DFT results

Al₂TeSBr₂ (P-1, No. 2); optB88-vdW; shear modulus (VRH average): 8.23 GPa; VRH-averaged elastic modulus E: 20.92 GPa; ω_max(Γ) of the simulation cell: 470.2 1/cm; Poisson's ratio νH in the Hill approximation: 0.271
HfNa₂Li₂Te₄ (C222, No. 21); DFT-PBEsol (remark: without LO-TO splitting); ω_max(Γ): 460 1/cm
Al5P2As2Sb (Imm2), at 6 GPa; DFT-r2SCAN; minimum optical phonon frequency ω_min at the Γ point (imaginary modes negative): 58.72 1/cm; average κL at 300 K: 31.13 W/mK; direction-averaged lattice contribution to the thermal conductivity at 300 K with every element isotopically pure: 31.38 W/mK
InCu (P63/mmc), at 10 GPa; r2SCAN+SOC; electronic density of states near the Fermi level (within about 0.2 eV): 0.406 states/eV per atom; Fermi-surface average of vF: 10.79 10⁵ m/s
vanadium(IV) selenide (P6₃/mmc, No. 194), using the VS₂ cell parameters; HSE03; net magnetization: 0.33 μ_B/atom
Bi₂Sb₂S₃Te₃ (R-3m, No. 166); DFT (LDA); shear modulus (VRH average): 26.96 GPa; VRH-averaged elastic modulus E: 67.81 GPa; elastic tensor component C11: 94.36 GPa; elastic tensor component C12: 31.61 GPa; elastic tensor component C13: 31.24 GPa; elastic tensor component C33: 56.28 GPa
InNbS4 (P2/c); DFT-HSE06; volume: 21.5 Å³ per atom
Si₇C (I-42m, No. 121); GFN1-xTB (tight binding); volume: 18.7 Å³ per atom
Ge₄STe₃ (R-3m, No. 166); DFT (LDA); elastic tensor component C44: 69.78 GPa; Poisson's ratio νH in the Hill approximation: 0.191; polycrystalline longitudinal sound velocity: 4.481 km s⁻¹; polycrystalline transverse sound velocity: 2.769 km s⁻¹; θD from elastic constants: 317.0 K
Zn₄STe₃ (Pmm2, No. 25); DFT-r2SCAN; volume: 26.1 Å³ per atom
Sn₅MgTe₆ (C2/m, No. 12); mTASK; hole effective mass (harmonic mean over directions): 0.064 m₀
TiHfSi (P4/nmm, No. 129); r2SCAN+rVV10; volume: 17.0 Å³ per atom